Simulation summary

[ωB97M-V//ωB97X-D3(BJ)] the gas-phase dissociation TaEtCl3⁻ → TaEtCl2 + Cl⁻ (remark: not checked against measurements; a ground state's spin is unsure): dissociation energy (T = 0 K) = 2.55 eV
[B2GP-PLYP-D3(BJ)//ωB97X-D3(BJ)] gas-phase DI process e⁻ + MoH(CO)₃ → 2e⁻ + MoH(CO)₂⁺ + CO (remark: not checked against measurements; a ground state's spin is unsure): thermodynamic threshold energy at 0 K = 9.18 eV
[r2SCAN] amorphous phase of In-Ga-Zn-O with 2:2:1 cation stoichiometry, O atom (bonded to 1 In, 2 Ga and 1 Zn; 2.84 Å from the defect) at interstitial H (charge +1; as a hydroxyl; nearest metals Zn at 2.4 Å, In at 2.4 Å, Zn at 2.6 Å, Ga at 2.7 Å and Zn at 2.9 Å) (remark: such values missed their lab check; a learned potential made the glass): NQCC C_Q for ¹⁷O = 2.79 MHz, asymmetry parameter of the nuclear quadrupole interaction = 0.36
[r2SCAN on r2SCAN+rVV10 geometries] distorted form of the adsorbate-free c-TaN(100) surface, O atom (bonded to 2 H, and to Ta of the surface) of intact adsorbed H2O, coverage 0.65 per nm² (remark: the thin slab distorts; the surface is metastable, as it has a lower form; at best metastable, as a reacted form is lower): atoms-in-molecules (AIM) charge on O in the ground state = -1.32 e, atoms-in-molecules (AIM) charge on O with the core vacancy present and its charge counted = -1.02 e, Bader electron gain ΔN of the adsorbate in response to core ionization (overestimates the transferred charge) = 0.73
[rev-vdW-DF2//r2SCAN+rVV10] clean (110) surface of tungsten, reaction MoCl5 → MoCl4* + Cl* at a full inhibitor layer of benzenethiol (bound by PhSH → C6H5* + S* + ½ H2; 2.0 per nm²), less one molecule per cell,, 1.48 nm² cell (remark: not checked against measurements; from a constrained structure, not a true saddle): saddle-point energy relative to the isolated reactants = -5.23 eV, change in transition-state energy due to the inhibitor (inhibited − uninhibited, most favorable site on each) = 0.90 eV
[r2SCAN+rVV10] pristine molybdenum (110) substrate, C atom (in CH3; bonded to 3 H, and to 3 Mo of the surface; one of 3 alike) of the adsorbed product of the step AlMe* → Al* + Me* (earlier: AlMe3 monomer dissociates at its bond to Me, then the fragment gives Me to the face), coverage 0.89 per nm² (remark: the product may have lower forms): minimum C–H bond length = 1.11 angstrom, longest C–H bond = 1.12 angstrom, shortest adsorbate–surface C–Mo distance = 2.30 angstrom, max. C-Mo bond length (adsorbate-substrate) = 2.45 angstrom, z − z(top heavy atom of the adsorbate-free surface) = 1.8 angstrom
[HSE06 at r2SCAN's lattice] IGZO (space group P2/m, #10), gallium monovacancy adjacent to silicon at the gallium position (V(Ga)–Si(Ga)), Ga and Zn ordered in rows, charge -2, C1 symmetry, local vibrational mode: the highest of 4, mainly a stretch of O-Si (remark: its lab check passed, but had no case like this): vibrational frequency in the harmonic approximation = 986 cm⁻¹
[r2SCAN+rVV10] Si₄₄N₆₂H₂₆ supercell representing amorphous SiN:H with 20 at% H, reaction Si-H + HF → Si-F + H2 of one molecule with one Si-H bond, at one 1.48 Å bond picked for a low transition state, with the attacked Si bonded to H at 1.48, N at 1.69, N at 1.72 and N at 1.78 Å, and the leaving H to 1 Si, in the product (remark: the glass is a bond-switching model): Bader charge on the attacked Si atom = 3.15 e, net Bader charge on the reacting molecule's F = -0.88 e
[r2SCAN] amorphous In-Ga oxide (In:Ga = 1:2), O atom (neighbours Ga at 1.86 Å (which has 4 O), Ga at 1.88 Å (5 O), In at 2.14 Å (5 O); 2.71 Å from the defect) at an O vacancy (charge +1; the missing O was bonded to 2 In and 1 Ga; nearest metals Ga at 1.7 Å, In at 2.0 Å, In at 2.3 Å, Ga at 3.4 Å and Ga at 3.4 Å) (remark: a learned potential made the glass; this form is never the stable one in HSE06): s contribution to the local spin moment in the PAW sphere = 0.006 electrons, p component of the local spin magnetization in the PAW sphere = 0.038 electrons
[PBEsol] bare Si(100), with buckled dimers (p(2×2)), band of the Si-Si stretch of Si bonded to three C and Si (mixed with the motion of the slab's own bonds; one mode per cell) at the reacting site after the step SiMe3Cl → SiMe3* + Cl*, 1.2 nm² cell (remark: not checked against measurements; the product may have lower forms): IR intensity per cell from the dynamic dipole normal to the surface = 0.3 km/mol
[HSE06 (relaxed in HSE06)] one N atom replacing one O atom in a-Ga₂O₃, at an O site originally bonded to Ga at 1.83 Å, Ga at 1.90 Å, Ga at 1.93 Å (remark: a learned potential made the glass; not checked against measurements, and a related check on crystals missed; one site in one model): ΔE_rxn of O vacancy filling (½N₂ reference, charge 0 → -1, EF = EC, negative when favored) = -1.03 eV, ΔE_rxn of O vacancy filling (½N₂ reference, charge +2 → -1, EF = EC, negative when favored) = -3.18 eV
[r2SCAN-D4//ωB97X-D3(BJ)] the gas-phase abstraction NbCl5 + H → NbCl4 + HCl (remark: the same calculation in ωB97M-V missed its lab check on transition metals' reaction enthalpies): molar reaction enthalpy ΔrH at T = 298 K = -120.2 kJ/mol
[rev-vdW-DF2] Pd(111) slab with a single Sn-for-Pd substitution at 4.5 Å depth: Δz of Sn from the topmost clean-surface atoms (positive outward) = -4.47 angstrom, Δr(Sn) relative to the lattice site = 0.04 angstrom, shortest d(Sn–Pd) = 2.77 angstrom, Sn Bader charge = 0.94 e, largest host-lattice atomic displacement u_max = 0.06 angstrom
[HSE06 on r2SCAN geometries] zinc telluride (space group F-43m, #216), Ag on Zn's site at the intrinsic stacking fault on (111), charge -1 (remark: not checked against measurements): dopant segregation energy at the site closest to the fault plane, taken from the side of the polar fault with the lower dopant energy, negative values meaning segregation is favored = 0.001 eV
[rev-vdW-DF2] Al/Sc-terminated Al₃Sc(111) with adsorbed Sc(CH₃)I₂: Sc–I bond distance in the adsorbate = 2.88 angstrom
[LDA] anatase TiO₂:Sr,H (1 Sr replacing Ti, 2 interstitial H, 16-formula-unit cell), lowest arrangement found, stress-free, space group C2, the ideal anatase cell's axes a ≤ b (remark: the same calculation in PBEsol on the r2SCAN+rVV10 structure missed its lab check): ε∞ along a = 6.34, high-frequency dielectric constant along b = 6.34, ε∞ along c = 5.83